PdInSn₄ (space group P4/mmm) / DFT-r2SCAN / E_f -0.08 eV/atom